DFT results

Task: estimate the GFN1-xTB (tight binding) result for GaB4P5 (R3m, no. 160).
Answer: calculated smallest direct gap 0.956 eV

Q: What does TM give for In5GaNAs5 (Cm, no. 8) (at 4 GPa)?
A: The density of states within about 0.4 eV of the Fermi level is 0.106 states/eV per atom.

Q: What does DFT (PBEsol) give for Nb4W5 (I4/mmm, no. 139) (+1.2% uniaxial strain along [110])?
A: The density of states within about 0.2 eV of the Fermi level is 0.567 states/eV per atom, the energy relative to the unstrained cell is 1.831 meV/atom and the uniaxial stress, positive in tension is 2.810 GPa.

Task: estimate the r2SCAN meta-GGA result for CuZn2AlTe4 (C2, no. 5).
Answer: energy relative to the I-42m order 1.380 meV/atom

Task: estimate the r2SCAN meta-GGA result for OsRuRh8 (P2/m, no. 10) (-2% biaxial strain in the (100) plane) (remark: doubtful).
Answer: energy relative to the unstrained cell 23.51 meV/atom

Q: What does r2SCAN meta-GGA give for LiScPdNi (F-43m)?
A: The volume is 15 Å³/atom.

Q: What does v2-sregTM give for Mo5V3 (Cmmm, no. 65)?
A: The reflectance at 589 nm is 61.16 %, the refractive index at 589 nm is 3.734, the extinction coefficient at 589 nm is 4.006, the refractive index at 193 nm is 0.694 and the extinction coefficient at 193 nm is 2.853.

Q: What does PBEsol+D3(BJ) give for Rb2Ga2As2O (C2/m, no. 12)?
A: The energy of formation is -0.9 eV/atom.

Task: estimate the SevenNet-l3i5 (machine-learned potential) result for ordered CdGeP0.5As1.5 (C2, no. 5).
Answer: energy of formation -0.1 eV/atom

Task: estimate the r2SCAN meta-GGA result for hexagonal close-packed aluminium (+0.8% uniaxial strain along [0001]).
Answer: density of states within about 0.2 eV of the Fermi level 0.390 states/eV per atom and mean Fermi velocity 15.10 10⁵ m/s

Task: estimate the LDA+U result for ordered CrSeCl0.5I0.5 (Pmm2, no. 25) (+3% biaxial strain in the (001) plane, other dimensions held).
Answer: net moment 1.0 μB/atom

Q: What does HSE12s give for La2Ru3CoPb4 (P-4m2, no. 115)?
A: The calculated band gap is 0.0 eV.

Task: estimate the HISS result for TiHfTaSe6 (P3m1, no. 156).
Answer: density of states within about 0.2 eV of the Fermi level 0.261 states/eV per atom

Task: estimate the HSE06 hybrid DFT result for CdGaSiN3 (Cc, no. 9) (on the lattice of ZnGaSiN3).
Answer: calculated band gap 3.6 eV

Q: What does DFT (PBEsol) give for ScCsSe2O8 (P-3m1, no. 164)?
A: The volume is 19 Å³/atom.

Q: What does HSE06+D3 give for MoCl6 (P-31m, no. 162) (at 0.5 GPa)?
A: The volume is 26 Å³/atom.

Q: What does DFT (PBEsol) give for Y3Ni2Ag3 (P-62m, no. 189) (+1% biaxial strain in the (0001) plane)?
A: The volume is 20 Å³/atom.

Q: What does TPSS give for W2Si3C5 (Imm2, no. 44) (+3% uniaxial strain along [010]) (remark: doubtful: the cells may differ in a second way, such as a distortion that only some of them made, so their differences needn't come from the stated change)?
A: The density of states within about 0.2 eV of the Fermi level is 0.495 states/eV per atom.

Q: What does TPSS give for pyrite-type stannic oxide (remark: doubtful: it includes the strain energy of another functional's geometry)?
A: The energy of formation is -1.7 eV/atom.
Experimentally, SnO2 (P42/mnm) has a formation enthalpy of -577.6 kJ/mol, or -1.995 eV/atom (298 K).

Q: What does vdW-DF-cx give for Fe3Pd5 (Cmmm, no. 65) (spins alternating (100) planes)?
A: The density of states within about 0.4 eV of the Fermi level is 0.941 states/eV per atom and the largest spin moment on one atom is 3.231 μB.

Q: What does vdW-DF2 give for CF4 (tetrafluoromethane) (C2/c, no. 15) (at 8 GPa) (remark: without LO-TO splitting)?
A: The top optical phonon is 1206 cm-1.

Task: estimate the HSE03 result for SnTeSe4 (C2/m, no. 12).
Answer: calculated band gap 0.5 eV

Q: What does HSE06+D3(BJ) give for Bi2Sb2Se3Te3 (R-3m) (R-3m order with 0% unlike pairs)?
A: The calculated band gap is 0.6 eV.

Q: What does DFT-LDA give for Cs2KZrOF5 (I4mm, no. 107)?
A: The mean electron mass is 0.48 m_e.

Q: What does DFT-LDA give for C2P4O4Se3 (C2/c, no. 15) (remark: doubtful: it includes the strain energy of another functional's geometry)?
A: The energy of formation is -0.6 eV/atom.

Task: estimate the r2SCAN meta-GGA result for Sr2HgSn (P4/mmm, no. 123) (P4/mmm order with 67% unlike pairs).
Answer: density 6.298 g/cm³ and mean distance to the nearest neighbour 3.486 Å

Q: What does DFT (PBEsol) give for V2Ag5 (I4/mmm, no. 139)?
A: The density is 9.753 g/cm³, the mean distance to the nearest neighbour is 2.715 Å, the lattice constant a is 2.717 Å, the lattice constant c is 29.59 Å and the mean distance from the V site to its 12 nearest neighbours is 2.752 Å.

Task: estimate the DFT (PBEsol) result for ordered NiGe0.5Si0.5 (P4/nmm, no. 129) (-3% biaxial strain in the (001) plane) (remark: doubtful).
Answer: density of states within about 0.2 eV of the Fermi level 0.292 states/eV per atom and energy relative to the unstrained cell 21.01 meV/atom

Task: estimate the PET-OMat-S (machine-learned potential) result for NbMo2Pt2Si6 (Cm).
Answer: shear modulus (Hill average) 74.49 GPa, Young's modulus (Hill average) 196.4 GPa, Poisson's ratio (Hill average) 0.318, longitudinal speed of sound in a polycrystal 5.667 km/s, transverse speed of sound in a polycrystal 2.926 km/s and elastic Debye temperature 398.7 K

Q: What does r2SCAN meta-GGA give for Au3I2ClBr6 (C2/m)?
A: The volume is 32 Å³/atom.

Q: What does DFT-LDA give for BaSrRhGe (R3m)?
A: The density of states within about 0.2 eV of the Fermi level is 0.896 states/eV per atom and the mean Fermi velocity is 2.956 10⁵ m/s.

Q: What does DFT (PBEsol) give for BaSb3 (P2_1/c, no. 14)?
A: The volume is 35 Å³/atom.